DFT results

## TaF4I···AlFI2 product complex formed by gas-phase ligand exchange between TaF5 and AlI3, calculated as a singlet
ωB97M-V//ωB97X-D3(BJ) results
remark: not checked against measurements
enthalpy minus the summed enthalpies of the isolated reactants, all at 298 K: -121.5 kJ/mol

## La3TiBi5 (P63/mcm), r2SCAN structure
HSE06 + Boltzmann transport with a constant relaxation time results
remark: the same calculation in r2SCAN missed its lab check on Hall coefficients for a constant mean free path; without dispersion, so weakly bound layers or chains may lie too far apart; the mean Hall coefficient's sign depends on the scattering that is assumed; so anisotropic that a polycrystal's value can lie far from the mean
ordinary Hall coefficient for B ∥ a and ωcτ ≪ 1 at 295 K (RH < 0 for electrons): 10.5 ×10⁻¹⁰ m³/C
normal Hall coefficient at 295 K in a weak magnetic field parallel to c (negative for n-type conduction): -5.13 ×10⁻¹⁰ m³/C
direction-averaged ordinary low-field Hall coefficient RH at 295 K (negative for electrons): 5.31 ×10⁻¹⁰ m³/C

## Cl-substituted rutile SnO2(110) (initially bare, 3.1 O/nm² replaced, 2 Cl per O), lateral cell area of 1.29 nm²
r2SCAN+rVV10 results
remark: from a provisional projection; sensitive to the slab's thickness
mean ICOHP per Cl-Sn bond, added Cl with 2 Sn neighbors: -3.79 eV
mean ICOBI per Cl–Sn bond, added Cl with 2 Sn neighbors: 0.48

## amorphous SiO2 with 4.1 OH per nm², reaction SiMe2(nBu)(NMe2) → SiC8H21N(H)* (in which the surface's O-H bond parts, with what it took from the surface in brackets; SiMe2(nBu)(NMe2) = butyl(dimethylamino)dimethylsilane), 1.45 nm² cell, gas at 10 Pa
transition-state theory on ωB97M-V//r2SCAN+rVV10 results
remark: r2SCAN+rVV10 missed its lab check on sticking probabilities; one patch of a glass that a learned potential made; the product can fall back, so it assumes a further step that takes 1 s; the saddle may be that of another motion; the slab has a lower form
log10(net TOF / s⁻¹) at 150 °C, without competing reactions: 0.1
log10(net TOF / s⁻¹) at 250 °C, without competing reactions: -3.1
log10(net TOF / s⁻¹) at 350 °C, without competing reactions: -5.2
log10(net TOF / s⁻¹) at 450 °C, without competing reactions: -6.7

## 4H-SiC (P63mc), interstitial B, 4H polytype, charge 0, spin 1/2, about Cs symmetry, nucleus: C with 4 Si at 1.84 to 1.91 Å, 2.63 Å from the atom with the most spin, mean of 2 alike
DFT-HSE06 results
remark: this charge is never the stable one
smallest-magnitude principal value of the ¹³C hyperfine tensor: 17.3 MHz
intermediate-magnitude principal value of the ¹³C hyperfine tensor: 17.4 MHz
¹³C hyperfine tensor eigenvalue with the largest absolute value: 25.8 MHz
part of the ¹³C hyperfine constant a_iso due to core-electron spin polarization: -2.17 MHz

## NH2/NH-terminated β-Si3N4(0001) (6.0 NH2/nm², 6.0 NH/nm²), etch step (*N)2(*NH)Si(SH) + HF(g) + H2O(g) → (*N)2(*NH)SiF + H2O(g) + H2S(g) (HF replacing SH, with H2O as the proton's relay), periodic slab with a lateral area of 1.50 nm²
r2SCAN+rVV10 results
remark: this method missed its lab check on barriers; a barrierless path may exist; a higher saddle may lie on the way; a lower adsorbed state, with the proton already passed, may exist
Ea (from the adsorbed state): 1.68 eV

## α-gallium mononitride, point defect Pt_{i}, net spin moment: 0 μB for charge +2, 1 μB for charge +1
DD-r2SCAN results
generalized coordinate change ΔQ, charge states +2/+1: 7.15 amu^½ Å
ΔR_max between charge states +2 and +1: 0.40 angstrom

## HF-mediated In–As bond scission in the InAs model cluster InCl2(H2O)-AsH2 in water, explicit solvation by 3 further H2O, 1 mol dm⁻³ etchant, mechanism in which the metal first coordinates the new ligand
LC-ωPBE-D3(BJ)/SMD//B3LYP-D4 results
remark: this method missed its lab check; includes the metal's uptake of water; the metal may hold too few waters
Gibbs energy change ΔG for forming the prereaction complex from the separated reactants at 25 °C: 12.3 kJ/mol
activation free energy ΔG‡ from the isolated reactants to TS1 at 25 °C (H transfer with formation of the In-F bond): 30.5 kJ/mol
ΔG(INT1) at 25 °C relative to separated reactants (scissile bond intact, incoming non-water ligand coordinated to the metal): 13.8 kJ/mol
G(TS2) − G(separated reactants) for H transfer at 25 °C: 50.5 kJ/mol
ΔG of the second intermediate vs. separated reactants (bond intact, new ligand other than H2O on the metal, 25 °C): 6.4 kJ/mol
ΔGPC relative to isolated reactants (T = 25 °C): 17.2 kJ/mol

## Si0.5Ge0.5(100), with OH on each dimer's Si and H on its Ge, on alternate sides of the row, band of the Ge-H stretch of GeH bonded to Ge and two Si (mixed with the Ge-H stretch of GeH bonded to two Ge and Si; 2 modes per cell), 1.2 nm² cell
DFT-PBEsol results
remark: one random arrangement of the alloy
harmonic vibrational frequency (intensity-weighted average): 1977 1/cm

## aqueous oxidation of the Si-Ge bond of SiH-Ge at a corner of a ten-atom cage cut from silicon and capped with H, as on a (111) face, with Si elsewhere (a cluster model of SiGe) by HO2⁻, with 3 extra water molecules treated explicitly, 1 mol L⁻¹ etchant, oxidation via a multistep mechanism
LC-ωPBE-D3(BJ)/SMD//B3LYP-D4 results
remark: this method missed its lab check
Gibbs energy change ΔG for forming the prereaction complex from the separated reactants at 25 °C: 18.2 kJ/mol
G_rel of the 1st TS (forming Si–O bond, 25 °C, zero at separated reactants): 41.6 kJ/mol
free energy of the adduct intermediate relative to the isolated reactants at 25 °C: 30.4 kJ/mol
TS2 free energy at 25 °C referenced to infinitely separated reactants (Ge-O bond making, Si-Ge and O-O bond breaking): 97.9 kJ/mol
ΔGPC relative to isolated reactants (T = 25 °C): -373.9 kJ/mol

## a-In–Ga–Zn–O with cation ratio In:Ga:Zn = 1:1:2, In atom (neighbours O at 2.04, 2.13, 2.15, 2.19 and 2.23 Å; H at 2.19 Å; nearest metal In at 3.06 Å; 2.19 Å from the defect) at interstitial H (charge 0; as H on metal; nearest metals Zn at 1.7 Å, In at 2.2 Å, Zn at 2.4 Å, Zn at 2.6 Å and Zn at 3.2 Å)
DFT-r2SCAN results
remark: a learned potential made the glass; the structure isn't a minimum in HSE06; this form is never the stable one in HSE06
Ns↑ − Ns↓ in the atom's PAW sphere: -0.005 electrons
spin-up minus spin-down p occupancy of the atom's PAW sphere: -0.001 electrons
d spin density integrated over the atom's PAW sphere: 0.007 electrons

## fragmentation of a free CuCl molecule into Cu⁺ + Cl⁻ by inelastic electron scattering
ωB97M-V//ωB97X-D3(BJ) results
remark: not checked against measurements
thermodynamic threshold (T = 0 K): 7.91 eV

## nickel monosilicide (NiSi) (Pnma, #62), free-standing 0.67 nm thick (010) film, 4 layers of atoms, upper face decorated with ordered fluorine adatoms (3.5 nm⁻²), J ∥ [001], T = 300 K
DFT-r2SCAN results
remark: not checked against measurements
width-normalised ballistic conductance for a chemical potential shift of -0.2 eV: 2.99 G₀/nm
width-normalised ballistic conductance for a chemical potential shift of -0.1 eV: 2.80 G₀/nm
width-normalised ballistic conductance for a chemical potential shift of +0.1 eV: 3.17 G₀/nm
width-normalised ballistic conductance for a chemical potential shift of +0.2 eV: 3.74 G₀/nm

## gaseous Sn(NEtMe)3, name: tris(ethylmethylamido)tin
r2SCAN-D4//ωB97X-D3(BJ) results
remark: not checked against measurements; the ion is at best metastable
adiabatic ionisation energy: 6.24 eV

## clean Si(001)-(2×1) surface, band of the Si-Si stretch of SiH bonded to two Cl and Si (mixed with the motion of the slab's own bonds; symmetric Si-Cl stretch of Cl bonded to Si; one mode per cell) at the reacting site after the step SiH2Cl2(g) → SiHCl2* + H* (at the two atoms of one dimer (bare Si and bare Si)), lateral cell size 2.4 nm²
rev-vdW-DF2 results
remark: not checked against measurements; the product may have lower forms
IIR per cell (E ⊥ surface): 7.0 km/mol

## amorphous InGaZnO4 of low density (5.53 g/cm³), Zn atom (bonded to 5 O; 3.78 Å from the defect) at an O vacancy holding two H (charge 0; as two H on metals; the missing O was bonded to 4 In; nearest metals In at 2.1 Å, In at 2.3 Å, In at 2.3 Å, In at 2.5 Å and Zn at 3.5 Å)
DFT-r2SCAN results
remark: not checked against measurements; a learned potential made the glass; the structure isn't a minimum in HSE06; with the core hole its sign may differ
initial-state Zn 1s core-level binding energy shift relative to the Zn average in the defect-free film: -0.02 eV
initial-state Zn 1s core-level binding energy shift relative to the same atom in the defect-free structure: -0.05 eV